First-principles data

## 6-atom Rh cluster on CH₃-covered Si(111) with full coverage of one CH₃ on each top-layer Si atom, best structure from the search, no reaction with the substrate
HSE06+D3(BJ)//r2SCAN+rVV10 results
remark: the same calculation in r2SCAN+rVV10 missed its lab check; may include a change of the surface itself; rests on an intact structure that is metastable against reacting with the surface
E_b = (E_slab + n E_atom − E_cluster/slab)/n: 2.66 eV
ΔE of fission into supported clusters of size 4 and 2: 3.73 eV

## TiN(100)-supported Pd_4 cluster (bare support), best structure from the search, no reaction with the substrate
r2SCAN+rVV10 results
remark: this method missed its lab check
E_b = (E_slab + n E_atom − E_cluster/slab)/n: 3.48 eV
ΔE of fission into supported clusters of size 2 and 2: 1.30 eV